Computed values

crystal	system	theory	remark	A_iso(³¹P) [MHz]	dipolar ³¹P hyperfine coupling T (A∥ = A_iso + 2T) [MHz]
GaP	Mg(Ga)–V(P) pair, charge +1, spin 1/2, about C3v symmetry, nucleus: P with 4 Ga at 2.32 to 2.39 Å, 2.32 Å from the atom with the most spin, mean of 3 alike	DD-PBE0 on HSE06 geometries	this charge is never the stable one; the isotropic part lacks core polarization	1.14	6.20
InP	N(P)–O(P) pair, charge 0, spin 1/2, about Cs symmetry, nucleus: P with 4 In at 2.55 to 2.60 Å, 4.44 Å from the atom with the most spin, mean of 2 alike	PBEsol on HSE06 geometries	the isotropic part lacks core polarization; in a test radical the isotropic part was over 25% off the all-electron value	50.4	4.35